Cr3TeSe2 [P63/mmc], (10-12) surface
functional: r²SCAN+rVV10
work function Φ: 4.59 eV